compound  symmetry  system  method  remark  isotropic hyperfine coupling constant of ¹⁷⁷Hf [MHz]  ¹⁷⁷Hf anisotropic hyperfine parameter b (A∥ = a + 2b) [MHz]
monoclinic HfO2  P21/c  Ba on Hf's site next to interstitial Cu, charge 0, spin 1/2, about C1 symmetry, nucleus: Hf with 7 O at 2.06 to 2.22 Å and 1 Cu at 2.55 Å, 2.55 Å from the atom with the most spin  HSE06  hardly checked against measurements for such a metal; the isotropic part lacks core polarization  -5.58  -0.30